Simulation summary

- oxygen vacancy near the interface between amorphous Al₂O₃ and SnO(001), 7.6 Å from the interface 2 plane, in SnO, coordinated to 4 Sn: HSE06+D3(BJ) (remark: one site in one model; one charge is only metastable; not converged with the cell's size; this method missed its lab check) thermodynamic charge-state transition energy (+2/+1) from the valence band top of SnO -0.25 eV, E_c − E(+2/+1), SnO 0.50 eV, Fermi level above the amorphous Al₂O₃ VBM at which charge states +2 and +1 have equal formation energy 2.93 eV, energy from the +2/+1 transition level up to the amorphous Al₂O₃ CBM 2.51 eV